DFT results

formula & symmetry & theory & result \\
\hline
ScSe3 & Cmcm & r²SCAN+rVV10 & Sc 3d electron count per atom (filled states) 1.7; DOS-weighted average of E − EF over occupied Sc 3d states -2.69 eV; Se 4p electron count per atom (filled states) 4.3; DOS-weighted average of E − EF over occupied Se 4p states -3.29 eV \\
KGdFeO3 & #63 & r²SCAN+U & E_above_hull 166 meV per atom; ρ 4.81 g/cm3 \\
AgNiRuF6 & #163 & HSE06 & theoretical band-gap energy 2.66 eV \\
SrRhPdGa2 & #119 & r²SCAN & average QTAIM atomic volume of Sr 18.5 Å³; average QTAIM atomic volume of Rh 21.7 Å³; average QTAIM atomic volume of Pd 21.2 Å³; average QTAIM atomic volume of Ga 18.2 Å³ \\
kieserite-type CoSO4·H2O & - & r²SCAN+U & C44 27.8 GPa; C55 40.4 GPa; C66 28.3 GPa; C15 -28.9 GPa; C25 -6.5 GPa; C35 -6.4 GPa \\
AlVAsO6 & P42nm & HSE06 & theoretical minimum direct band gap 3.43 eV \\
KBiVCl6 & #163 & r²SCAN+U+rVV10 & n-type DOS effective mass 3.1 m0; effective density of states in the conduction band at 300 K 1.4e+20 cm^-3; energy difference from the first conduction band to the next with the same spin 0.00 eV; energy separation to the opposite-spin conduction band minimum 0.04 eV; effective hole mass 17 m0; mh* (DOS) 6.0 m0 \\
CaInGaO4 & #63 & r²SCAN & EFG Vzz (Ca) 1.41 ×10²¹ V/m²; EFG asymmetry parameter η at the Ca site 0.57; magnitude of the Ca quadrupole coupling constant 1.39 MHz; highest nuclear quadrupole resonance frequency of calcium 0.288 MHz; EFG Vzz (In) 13.8 ×10²¹ V/m²; EFG asymmetry parameter η at the In site 0.62 \\
Rh2Ga & I4/mmm & r²SCAN & PDOS(EF) of rhodium 4d orbitals per eV per atom of Rh 1.67; PDOS(EF) of gallium 4s orbitals per eV per atom of Ga 0.021; PDOS(EF) of gallium 4p orbitals per eV per atom of Ga 0.13 \\
Ti2MoFe & #123 & r²SCAN & average Bader charge of Ti 1.13 e; average Bader charge of Mo -1.12 e; average Bader charge of Fe -1.14 e \\
YbZn2As2 & #164 & r²SCAN & intensity reflection coefficient at 450 nm 42 %; intensity reflection coefficient at 550 nm 35 %; intensity reflection coefficient at 633 nm 32 %; intensity reflection coefficient at 650 nm 32 % \\
Hf3GeO8 & I-42m & r²SCAN shifted to the HSE06 gap & optical absorption edge at 1 μm⁻¹ (direct transitions only) 6.59 eV; theoretical energy difference ΔE (absorption onset minus band gap) 0.21 eV; optical absorption edge at 10 μm⁻¹ (direct transitions only) 6.76 eV; direct absorption coefficient at 589 nm 0.00 per μm; η_max of an ideal 0.5 μm thick solar cell (direct transitions only) 0.0 % \\
Nb2W3Mo2 & #166 & r²SCAN & average Bader charge of Nb 0.74 e; average Bader charge of W -0.38 e; average Bader charge of Mo -0.17 e \\
Rb2UO4 & #139 & HSE06 & theoretical band-gap energy 3.80 eV \\
Sr3Y3ScS8 & #166 & r²SCAN & bare intraband plasma frequency ħω_p 3.13 eV; minimum unscreened ħω_p over polarizations 2.93 eV; lowest plasmon frequency 1.47 eV; spectral width of the transmission window above the plasmon 2.10 eV; solar absorptance at zero transmittance 69 %; luminous transmittance of a 10 nm thick film 91 % \\
Ba3LaZn4 & #123 & r²SCAN & plasma energy 3.77 eV; root-mean-square Fermi velocity 5.31 ×10⁵ m/s; electrical resistivity times electron MFP 19.0 ×10⁻¹⁶ Ω m²; min. plasma freq. 2.73 eV; maximum Drude plasma frequency 4.20 eV; ρ0λ along the best axis 15.4 ×10⁻¹⁶ Ω m² \\